First-principles data

SrCaAuP (space group Cm) / PBEsol+D3(BJ) / E_mix (ref. Sr2AuP and Ca2AuP, both R3m): 8.187 meV atom⁻¹